Computed values

Q: What does r²SCAN give for tetragonal PtBaSi3 [I4mm, #107]?
A: The formation energy from the elements is -0.64 eV per atom.

Task: estimate the r²SCAN result for rhombohedral Mg2SrTeO6 [R-3, #148] (at 10 gigapascals).
Answer: calculated E_g (direct) 4.858 eV

Q: What does HSE06 give for rhombohedral ordered Mg0.6Zn0.4O [R-3m, #166] (at 6 gigapascals)?
A: The calculated E_g is 4.97 eV.

Q: What does PBEsol give for tetragonal Al2RhZr [P4/mmm, #123]?
A: The D(E) averaged from about 0.2 eV below to about 0.2 eV above E_F is 0.621 states/eV per atom, the Fermi-surface average of v_F is 4.326 10⁵ m/s, the isotropic shear modulus μ (Hill approximation) is 63.50 GPa, the VRH-averaged elastic modulus E is 166.3 GPa, the elastic stiffness constant C11 is 206.3 GPa and the elastic stiffness constant C12 is 144.3 GPa.